Q: What does GGA-PBEsol give for PdPt$_2$Bi$_2$ in R$\bar{3}$m, no. 166 (biaxially strained by +2% in the (0001) plane)?
A: The cell volume per atom is 21.2 Å³/atom.

Task: estimate the GGA-PBEsol result for Pd6Au2Zn3Cd in I4mm (remark: without LO-TO splitting).
Answer: top zone-centre optical mode 223 cm^-1